First-principles data

Mg<sub>4</sub>PBr<sub>5</sub>(10-10) slab (space group P-62m, No. 189), t<sub>film</sub> = 13.6 Å | GGA-PBE | electron affinity: 3.4 eV
HfSSe, neutral S-on-Se antisite defect in a sheet, with +2.4% equibiaxial in-plane strain applied to a 36-atom cell | HSE03 (remark: doubtful) | electron affinity: 4.8 eV
Sn2GeSe6 (space group C2/m), sheet, 2 layers | PBE+D3(BJ) | electron affinity: 5.5 eV
beta-Y<sub>2</sub>Si<sub>2</sub>O<sub>7</sub>(110) slab (space group C2/m, No. 12), t<sub>film</sub> = 16.3 Å | LDA | electron affinity: 2.6 eV
ZrO2, (101) film, about 15 Å thick, with Se for the outermost O | HSE06@PBE | electron affinity: 3.9 eV
GeSi<sub>3</sub>(010) slab (space group Pmn2<sub>1</sub>, No. 31), H-passivated thin film, t = 7.8 Å | HSE06@PBE | electron affinity: 3.3 eV
InAlO3 (space group R3c), (11-20) surface, 10.3 Å film | HSE | electron affinity: 4.3 eV
PbSn4Se5 (space group I4/mmm), (110) surface, 12.0 Å film | HSE03 | electron affinity: 3.4 eV